At the r²SCAN+rVV10 level, As-for-In substitution in a freestanding monolayer of InSe (remark: such values missed their lab check) shows an acceptor ionization energy (0/1−) of 2.07 eV, a (0/1−) defect level below the bottom of the conduction band of 0.00 eV, a (0/-1) transition level referenced to vacuum of -4.20 eV, a (1−/2−) defect level above the top of the valence band of 2.54 eV, a (1−/2−) defect level below the bottom of the conduction band of -0.47 eV and a (-1/-2) transition level referenced to vacuum of -3.73 eV.

According to r²SCAN with HSE06 band edges + a polaron self-interaction correction, Li on Y's site in cubic Y2O3 [Ia-3] (on the 8a site with 6 O neighbours at a mean 2.28 Å) (remark: the host's gap may be too narrow; the carriers probably lie mostly on the host's atoms) has a (1−/2−) defect level above the top of the valence band of 1.62 eV and a (1−/2−) defect level below the bottom of the conduction band of 4.03 eV.

According to r²SCAN with HSE06 band edges, interstitial manganese in monoclinic HfO2 [P2_1/c, no. 14] (remark: a lower state may be missing; less sure for a partly filled d or f shell; an unsure finite-size correction; the host's gap may be too narrow) has a (3+/2+) defect level above the top of the valence band of 2.17 eV and a (3+/2+) defect level below the bottom of the conduction band of 3.51 eV.

At the DFT-r2SCAN level, a complex of oxygen at the nitrogen position and phosphorus at the silicon position in beta-Si3N4 (ground-state configuration in each charge state) (remark: not checked against measurements) shows a (0/2−) defect level above the top of the valence band of 3.85 eV, a pressure coefficient of the (0/-2) transition level relative to the valence band maximum of 17 meV/GPa and a ∂(E_CBM − ε(0/-2))/∂P of -2 meV/GPa.